DFT results

## gaseous TiH2F⁻, triplet, anion of: fluorodihydridotitanium
ωB97X-D3(BJ) results
ω_harm (mode 1 of 6, numbered by increasing wavenumber): 294 1/cm
ω_harm (mode 2 of 6, numbered by increasing wavenumber): 302 1/cm
ω_harm (mode 3 of 6, numbered by increasing wavenumber): 469 1/cm
ω_harm (mode 4 of 6, numbered by increasing wavenumber): 603 1/cm
ω_harm (mode 5 of 6, numbered by increasing wavenumber): 1294 1/cm
ω_harm (mode 6 of 6, numbered by increasing wavenumber): 1324 1/cm

## a 4-layer stack of WS2 in AbA BcB CaC AbA stacking, sites lettered from the bottom, anions in capitals
HSE06 on r2SCAN+rVV10 geometries results
remark: not checked against measurements
layer 1 character of the conduction-band minimum (bottom layer = 1): 100 %
layer 2 character of the conduction-band minimum (bottom layer = 1): 0.00 %
layer 3 character of the conduction-band minimum (bottom layer = 1): 0.00 %
layer 4 character of the conduction-band minimum (bottom layer = 1): 0.00 %

## hydrogenated amorphous silicon carbonitride (SiCN:H) with 39% H (modelled as Si36N22C28H54), reaction Si-CH3 + H2O → Si-OH + CH4 of one molecule with one Si-CH3 bond, at one 1.87 Å bond picked as typical, with the attacked Si bonded to 2 N and 2 C, and the leaving C to 3 H and 1 Si at angles of 110°, 111° and 113° to the bond
r2SCAN+rVV10 results
remark: this method missed its lab check on reaction energies; the glass is a bond-switching model
reaction energy ΔE (from the isolated molecule and bare glass, byproduct released as gas, negative if favorable): -1.20 eV

## Si3N4(0001) (β phase, NH2: 6.0 nm⁻², NH: 6.0 nm⁻²), C atom (in C2H6Ga; bonded to 3 H and Ga; one of 2 alike) of the adsorbed product of the step N-H* + GaMe3 → N-GaMe2* + CH4, surface coverage 0.67 nm⁻²
HSE06 ΔSCF on r2SCAN+rVV10 geometries results
remark: not checked against measurements; the product may have lower forms
ΔEB(C 1s) relative to gas-phase TMGa (C bound to 3 H and Ga): -1.09 eV

## amorphous phase of In-Ga-Zn-O with 1:1:2 cation stoichiometry, O atom (neighbours Zn at 2.00 Å (which has 4 O), In at 2.17 Å (5 O), In at 2.27 Å (5 O), In at 2.28 Å (5 O); 2.82 Å from the defect) at an O vacancy (charge +2; the missing O was bonded to 1 In, 1 Ga and 2 Zn; nearest metals Zn at 1.8 Å, In at 2.3 Å, Zn at 2.5 Å, Zn at 3.0 Å and Ga at 3.1 Å), broadening of 1 eV, energy axis shifted so the ZnO peak matches experiment
r2SCAN with a full core hole results
remark: such values missed their lab check; a learned potential made the glass; includes a lasting rearrangement of the glass
O K-edge XANES onset energy at σ = 0.25 Mb: 531.32 eV
O K-edge XAS centroid (528–548 eV): 538.12 eV
1st peak energy in O K-XANES (of 2 peaks): 532.5 eV
energy of the 2nd of 2 peaks in the O K-edge XANES: 537.1 eV

## amorphous InGaZnO4 (cooled at 3 K/ps), O atom (bonded to 3 In at 2.04 to 2.59 Å), defect-free, quenched sample 1
r2SCAN with semicore states results
remark: such values missed their lab check; a learned potential made the glass
¹⁷O quadrupolar coupling constant C_Q: 5.19 MHz

## wurtzite-structure GaN with 16.7% of its cation sites occupied by Lu, (0001) film, equibiaxial strain -2%, one SQS realization, cell contents Ga40Lu8N48
r2SCAN+rVV10 results
remark: not checked against measurements
electromechanical coupling factor kt²: 1.9 %

## cassiterite (SnO2), Li_i, best-case growth conditions for incorporation, μ_Li = -1.98 eV with the elemental standard state as zero
r2SCAN with HSE06 band edges + a hydrogenic model with r2SCAN's band mass results
remark: a lower state may be missing; not checked against measurements
formation energy at the VBM for charge state 0: 0.39 eV